Computed values

* RuCoNiAl3 (P3m1, #156): PBEsol bulk modulus B0 194 GPa
* In2Ga3As2Sb3 (Imm2, #44): r2SCAN frequency of the lowest Γ-point optical mode (negative values denote imaginary frequencies) 38.65 cm⁻¹
* MgTiF6 (C2/m): r2SCAN ΔHf -3.77 eV per atom
* F (Fmmm, #69): LDA (remark: without LO-TO splitting) top zone-centre optical mode 914 cm⁻¹